| formula | symmetry | case | theory | remark | result |
|---|---|---|---|---|---|
| tetragonal BaTiO3 | - | substitutional palladium impurity at the barium site | r²SCAN | the perfect host is probably unstable at 0 K; the spin is unsure | μ_Pd in the PAW sphere at defect charge state q = -1 0.80 Bohr magnetons |
| a free-standing (111) film of 5 cation layers cut from polar orthorhombic (Pca21) HfO2 | - | polar axis c, with 1 × (3 O replaced by 2 N) on each face per 45 Å² cell | one-shot HSE06 on r2SCAN+rVV10 orbitals and geometries | this method missed its lab check; the k-mesh can miss a band edge | ionisation energy from the bulk band edge (polarisation's positive face) 6.62 eV |
| HCO adsorbed on Ru(0001) precovered with 1.9 (MeCp) per nm² | - | 1.59 nm² cell | RPBE//rev-vdW-DF2 | the same calculation in rev-vdW-DF2 missed its lab check on clean surfaces; an adsorbed state may be short-lived | formation energy E_f with respect to gaseous CH4, H2O and H2 1.81 eV |
| Ba-doped tetragonal (P42/nmc) Hf0.5Zr0.5O2 with Ba on 6.25% of cation sites and compensating vacancies on 3.12% of O sites | - | clamped to the polar phase's (111) plane at 0% biaxial strain, in its own lowest orientation, one quasi-random Hf15Zr15Ba2O62 cell | r2SCAN+rVV10 | the tetragonal cell is distorted, and is tetragonal only on average | cell volume divided by the number of cation sites 34.27 Å3; mean in-plane stress (tensile positive) 1.0 GPa |
| 4H-SiC | - | sulfur–vacancy defect pair (S(C)–V(C)), 4H polytype, charge 0, on the C site with 4 Si at 1.88 to 1.90 Å, atom: Si with 2 C at 2.20 to 2.21 Å, 3 Si at 2.28 to 2.45 Å and 1 S at 2.45 Å, 2.4 Å from the defect | r2SCAN ΔSCF | such values missed their lab check; the frozen core may make Si's shifts 10 to 20% too large | ΔEB(Si 2p) relative to the same site in the perfect lattice -0.94 eV; Si 2p core-level shift with respect to the site-averaged pristine bulk value -0.95 eV; Si 2p BE shift due to initial-state effects, relative to the same lattice site in the pristine bulk -0.36 eV; final-state contribution to the Si 2p core-level shift relative to the same site in the perfect crystal -0.58 eV |
| O-vacancy complex with 2 N in place of 2 neighboring O, near the interface between amorphous Al2O3 and the amorphous InGaZn4O7 beneath it | - | 0.1 Å into the amorphous Al2O3 from interface 1 | HSE06 | one site in one model; involves a charge at which two N have bonded as N2 or its anion; the defect moves or rebonds away from this site; includes a wider rearrangement of the stack; this method missed its lab check | (+6/+5) charge transition level above the VBM of amorphous InGaZn4O7 1.22 eV; (+5/+4) charge transition level above the VBM of amorphous InGaZn4O7 1.41 eV; (+5/+3) charge transition level above the VBM of amorphous InGaZn4O7 1.41 eV |
| wurtzite-structure Al0.75Sc0.25N containing 8.33 at.% calcium and 8.33 at.% titanium relative to total cations | - | stress-free, one quasi-random Al28Sc12Ti4Ca4N48 cell, lowest unconstrained path found for polarization reversal in 48 formula units | HSE06 on r2SCAN+rVV10 geometries | not checked against measurements | barrier height for polarization switching 58.5 meV per formula unit |
| amorphous In-Ga-Zn oxide (In:Ga:Zn = 4:1:1) | - | H atom (neighbours In at 1.77 Å (which has 5 O); nearest O at 2.64 and 2.72 Å) at an O vacancy holding one H (charge -1; as H on metal; the missing O was bonded to 2 In, 1 Ga and 1 Zn; nearest metals Zn at 2.0 Å, In at 2.2 Å, In at 2.3 Å, Ga at 2.5 Å and Ga at 3.3 Å) | HSE06 on r2SCAN geometries | such values missed their lab check, which had only other elements; a learned potential made the glass; it may ionize in a larger cell; metals trap two of the electrons, and in HSE06 such forms are almost never as stable as charge +1 | ²H C_Q 0.057 MHz; electric field gradient asymmetry parameter 0.01 |
| reaction Rh(acac)(cod)* → Rh(CH3C(O)CHC(CH2)O)(cod)* + H* on Rh(100) | - | acac: acetylacetonate, cod: 1,5-cyclooctadiene | optB88-vdW//rev-vdW-DF2 | the same calculation in rev-vdW-DF2 missed its lab check | activation energy (Ea) relative to the adsorbed reactant state 0.64 eV; transition-state energy referenced to the vapor-phase reactant -2.59 eV |
| a-In–Ga–Zn–O with cation ratio In:Ga:Zn = 5:1:6 | - | Zn atom (neighbours O at 1.94, 1.98 and 2.01 Å; H at 1.71 Å; nearest metal Zn at 3.01 Å; 1.71 Å from the defect) at an O vacancy holding two H (charge +2; as one H on metal and a hydroxyl; the missing O was bonded to 4 Zn; nearest metals Zn at 1.9 Å, Zn at 1.9 Å, Zn at 2.0 Å, Zn at 2.0 Å and Ga at 3.6 Å) | HSE06 on r2SCAN geometries | such values missed their lab check; a learned potential made the glass | ⁶⁷Zn quadrupole coupling constant (C_Q) -13.1 MHz; electric field gradient asymmetry parameter 0.14 |
| hafnium zirconium oxide HfZrO4 | Pc, no. 7 | carbon–vacancy defect pair (C(O)–V(O)), polar orthorhombic phase, Hf and Zr in alternate (001) planes, charge +3, at a 3-fold site of O, C1 symmetry | PBEsol at r2SCAN's lattice | - | d(C–O) at the defect 1.393 Å |
| cubic Y2O3 | - | calcium–hydrogen defect pair (Ca(Y)–H(i)), in its lowest form at each charge | DD-r2SCAN | not checked against measurements | P_min (q = 0), lowest principal value of the elastic dipole tensor Pij (P > 0 for expansion) 1.8 eV; P2 (q = 0), elastic dipole tensor eigenvalue with P1 ≤ P2 ≤ P3 (positive for expansion) 3.6 eV; largest principal value of the elastic dipole tensor in charge state 0 (positive for lattice expansion) 6.4 eV |
| clean GaAs(110) slab | - | surface Ga atom (bonded to 3 As, and to N of the adsorbate; 0.1 Å above the adsorbate-free surface's top heavy atom) beside the adsorbed product of the step SiH3(NiPr2) → SiH3* + NiPr2*, coverage 0.74 per nm² | PBEsol ΔSCF on r2SCAN+rVV10 geometries | its lab check passed, but had no case like this; its calibration, in a metal, may not carry over; the product may have lower forms | Ga 2p3/2 core-level binding energy (CLBE, from the surface's pre-adsorption vacuum level, aligned to one measured peak) 1121.46 eV |
| w-InN | - | substitutional platinum impurity at the indium site, with the pure elements as reservoirs | r2SCAN with HSE06 band edges | an unsure finite-size correction; a lower state may be missing; not checked against measurements | midgap formation energy 3.11 eV; defect charge state q (EF at midgap) 3 e |
| MoSe2 (2H polytype, P63/mmc) containing 5.0×10²⁰ P atoms per cm³ on 1.56% of its Se lattice sites | - | bulk layered crystal, periodic array of neutral dopants, at the undoped r2SCAN+rVV10 lattice, no spin-orbit coupling | LAK on r2SCAN+rVV10 geometries | not checked against measurements | exchange splitting of the conduction band minimum (minority minus majority spin) 0.004 eV |
| amorphous Al2O3 bearing F, in a rearranged configuration | - | one impact of a neutral 50 eV Ar atom, incident along the normal, aimed at a point 0.1 Å from the middle of the widest gap between the top atoms, on a line that passes 0.39 Å from Al 1.4 Å below the top and 1.55 Å from O 0.9 Å below the top, slab at 0 K, depths below the host's highest atom, negative above it | r2SCAN molecular dynamics | one trajectory, not a mean; a learned potential made the glass | E_kin of the projectile at 0.8 fs 50.03 eV; E_kin of the projectile at 5 fs 50.01 eV; E_kin of the projectile at 9.2 fs 49.56 eV; E_kin of the projectile at 13.4 fs 46.36 eV; E_kin of the projectile at 18.6 fs 20.62 eV; E_kin of the projectile at 19.6 fs 13.95 eV |